Formula & Space group & Method & Hyperbolic window width [eV] & Average imaginary part of the interband relative permittivity (800–2500 nm) \\
\hline
Br4 Na1 Te1 & Cccm & r2SCAN+rVV10 & 1.81 & 2.3 \\
La2MgAg & P4/mmm & r²SCAN & 0.00 & 32 \\
Ag1 Ca1 Ga1 & Pnma & r²SCAN & 0.00 & 32 \\
Ga2 Li1 Pt2 Th1 & P3̄m1 & r²SCAN & 0.00 & 42 \\
Ca2 Mg3 Zn1 & P6₃/mmc & r²SCAN & 0.00 & 47 \\
B2 Fe7 Sc3 & R3̄m & r²SCAN & 0.00 & 43 \\
Cu6 Sn5 Yb3 & Immm & r²SCAN & 0.00 & 39 \\
Ge1 Rh3 Sr2 & R3̄m & r²SCAN & 0.00 & 33 \\
As1 Ge3 Pt4 Sr2 & P4̄m2 & r²SCAN & 0.00 & 35 \\
Ag3 Ca4 Pt1 & Pm & r²SCAN & 0.00 & 30 \\
Ba5 La1 Pt4 & C2/m & r²SCAN & 0.00 & 21 \\
In6 La1 Sr1 & P4/mmm & r²SCAN & 0.00 & 52 \\
Cu2 Ga2 La1 Sc1 & P3̄m1 & r²SCAN & 0.00 & 30 \\
YAu4Ge2 & Cmmm & r²SCAN & 0.00 & 31 \\
Fe1 Pt2 V2 & C2/m & r²SCAN & 0.00 & 49 \\
Al2 Er1 Ni1 & Cmcm & r²SCAN & 0.00 & 27 \\
Ag1 Ir2 Y2 & Immm & r²SCAN & 0.00 & 26 \\
Ag1 Zn2 & C2/m & r²SCAN & 0.00 & 21 \\
Nb2 Ru1 Ta1 & P4/mmm & r²SCAN & 0.00 & 58 \\
Ga1 Ni3 Sc2 & P6₃/mmc & r²SCAN & 0.00 & 38 \\
Mg4 Pd1 Pt2 & R3̄m & r²SCAN & 0.00 & 45 \\
MgAg7In2Sn2 & I4/mmm & r²SCAN & 0.00 & 72 \\
Au8 Zr1 & I4/mmm & r²SCAN & 0.00 & 48 \\
Al3 Ba1 Ga4 & P4/mmm & r²SCAN & 0.00 & 44 \\